At the r²SCAN level, a Zn atom (neighbours O at 1.98, 2.00, 2.01 and 2.09 Å; H at 1.81 Å; nearest metal Zn at 2.78 Å; 1.81 Å from the defect) at interstitial H (charge 0; as H on metal; nearest metals Zn at 1.8 Å, Zn at 1.9 Å, In at 2.5 Å, Ga at 2.8 Å and Zn at 3.4 Å) in amorphous InGaZnO4 (cooled at 3 K/ps) (remark: a learned potential made the glass; the structure isn't a minimum in HSE06; the isotropic part lacks core polarization; this form is never the stable one in HSE06) shows an isotropic ⁶⁷Zn hyperfine coupling of -38.6 MHz, a principal ⁶⁷Zn hyperfine value (smallest in size) of -23.5 MHz, a principal ⁶⁷Zn hyperfine value (middle in size) of -37.8 MHz and a principal ⁶⁷Zn hyperfine value (largest in size) of -54.5 MHz.